First-principles data

1. post-perovskite calcium iridate: r2SCANh formation energy from the elements -1.90 eV per atom
2. dithallium oxide (Tl$_{2}$O) (R$\bar{3}$m, rhombohedral): revPBE (remark: it relaxed far from the starting structure) formation energy from the elements -0.52 eV per atom; vs experiment: formation enthalpy = -41.9 kcal/mol (298 K)
3. C15 Zn$_{2}$Hf (Fd$\bar{3}$m, cubic): vdW-DF3-opt2 formation energy from the elements -0.22 eV per atom
4. rocksalt lanthanum monotelluride (Fm$\bar{3}$m, cubic): DFT-r2SCAN formation energy from the elements -1.84 eV per atom; vs experiment: formation enthalpy = -279.2 kJ/mol (298 K, Knudsen effusion mass spectrometry)
5. chalcopyrite CdSnAs2 (I-42d): SCAN formation energy from the elements -0.15 eV per atom; vs experiment: formation enthalpy = -60.7 kJ/mol
6. tetrahydroxydiborane (H$_{4}$B$_{2}$O$_{4}$) (P2$_{1}$/c, monoclinic): optB86b-vdW formation energy from the elements -1.41 eV per atom; vs experiment: H4B2O4 (phase not stated): formation enthalpy = -1410 kJ/mol, or -1.461 eV/atom (single crystal, 298.15 K, solution reaction calorimetry)
7. SrGe2 (P-3m1): DFT-PBEsol formation energy from the elements -0.54 eV per atom
8. pyrite-type zinc disulfide: BEEF-vdW formation energy from the elements -0.39 eV per atom